First-principles data

Sr₂Ni₂As₂N (C2/m) was studied in DFT-r2SCAN, where its colour CIELAB (L*) equals 67, its colour CIELAB (a*) equals 6, its colour CIELAB (b*) equals 5 and its colour CIELAB (C*) equals 8. MgAgAu₂ (I4/mmm) was studied in DFT-r2SCAN, where its colour CIELAB (L*) equals 90, its colour CIELAB (a*) equals -2, its colour CIELAB (b*) equals 1 and its colour CIELAB (C*) equals 2.